compound	symmetry	system	theory	remark	surface formation energy [J m-2]
manganosite (manganese monoxide)	-	(001) surface, film thickness 17.4 Å	vdW-DF-C09	not the ground state; doubtful: it includes the strain energy of another functional's geometry	1.01
K2NiF4-type rubidium tetrachlorocadmate(100) surface	-	film thickness 7.8 Å	DFT-PBE	doubtful: it includes the strain energy of another functional's geometry	0.15
L10 NiFe(110) surface	P4/mmm, No. 123	film thickness 7.0 Å	PET-OMat-S (machine-learned potential)	-	2.49
CoAl	P-6m2	(11-20) surface, 5.4 Å film	MACE-MPA-0 (machine-learned potential)	-	1.85